Q: What does r2SCAN+rVV10 give for a neutral Cd monovacancy (VCd) in ordered Hg$_{0.4}$Cd$_{0.5}$Zn$_{0.1}$Te$_{0.2}$S$_{0.8}$ in C2, monoclinic?
A: The change of the net moment by a vacancy is 0.00 μB.

Task: estimate the r2SCAN+rVV10 result for Tl4Au6Se5 in P31m.
Answer: density 9.68 g/cm³, energy above competing phases 67 meV/atom and cohesive energy 3.22 eV/atom

Task: estimate the vdW-DF-cx result for selenium(IV) oxide (SeO$_2$) in Pna2$_1$, orthorhombic.
Answer: formation energy -0.69 eV/atom
Measurements on SeO2 (P42/mbc) find a formation enthalpy of -225.1 kJ/mol, or -0.77767 eV/atom (298 K).

Task: estimate the r2SCAN result for a Be$_2$CuPt(1 0 1) slab in P2$_1$, monoclinic.
Answer: surface energy 1.70 J/m2

Q: What does r2SCAN give for the (211) surface of Cu3MnS4 in P-43m (remark: may be polar)?
A: The surface energy is 0.52 J/m2.

Q: What does r2SCAN+rVV10 give for Os2HfSn in Fm-3m?
A: The magnetic moment is 0.00 μB/atom.

Task: estimate the HSE06 result for W$_3$Zn$_3$La$_4$O$_{18}$ in C2, monoclinic.
Answer: calculated band gap 4.30 eV

Task: estimate the r2SCAN, with faces that a learned potential relaxed and DFT didn't result for MgNd$_2$Ge$_2$ in P4/mbm, tetragonal (face: (0 0 1)).
Answer: formation energy of a 5 nm particle, from slabs that a learned potential relaxed and DFT didn't -0.610 eV per atom